interface between ScRh₃ and Ge (111) | DFT-r2SCAN | energy per unit interface area: -0.22 J m⁻²